DFT results

1. orthorhombic Au2BIn2 in #71: rVV10 (remark: doubtful: it includes the strain energy of another functional's geometry) formation energy 0.35 eV/atom
2. hexagonal AlLa3Mg3Zn2 in #189: DFT-HSE06 computed band gap 0.00 eV
3. cubic Co4CuNb in #216: r2SCAN+rVV10 magnetic moment per atom 0.92 μB/atom
4. Mo2RhIr in Pmmm: PBEsol+SOC (remark: doubtful) density of electronic states g(E) within roughly 0.2 eV on either side of the Fermi level 0.513 states/eV per atom